Simulation summary

We ran r2SCAN+rVV10//rev-vdW-DF2 on BCl2(ads) on W(110) (remark: the same calculation in rev-vdW-DF2 missed its lab check; some starts fell apart, so it may be short-lived) and found that its ΔEf (vs. HCl(g), BH3(g), H2(g)) is -3.67 eV.
When one Re atom on free-standing monolayer 1T-HfS2 with two S vacancies, one in each face and as close as they can be (where it lands) is calculated with r2SCAN+rVV10 (remark: the spin state depends on the k-mesh), the Hirshfeld atomic spin moment, Re is 1.05 μ_B and the N↑ − N↓ is 1 μ_B.
When a Fe substitutional on Si (Fe_Si) in sinoite (disilicon dinitride oxide) (charge +1, spin 3/2, about C1 symmetry, nucleus: O with 1 Si at 1.64 Å and 1 Fe at 1.74 Å, 1.74 Å from the atom with the most spin) is calculated with r2SCAN on HSE06 geometries (remark: the ground state is unsure), the electric quadrupole interaction constant eQV_zz/h of O-17 is -3.68 MHz and the net spin within the atom's Voronoi cell is 0.161 electrons.
We ran r2SCAN+rVV10 on a supported Mo5 cluster on SiO2(101) in the α-cristobalite phase (NH2 density 4.9 nm⁻²) (most favorable stacked or standing-up configuration) (remark: may include a change of the surface itself; the surface is metastable, as it has a lower form) and found that its shortest Mo-Mo bond length in the cluster is 2.22 angstrom, its minimum distance to surface N atoms is 2.25 angstrom, its Bader charge transfer from the cluster to the support (positive when the cluster loses electrons) is 0.08 e, its cluster net spin magnetic moment from Hirshfeld analysis is 0.0 μ_B and its cluster–support adhesion energy, E_adh (gas-phase cluster fixed in the adsorbed geometry as reference, positive for binding) is 3.26 eV.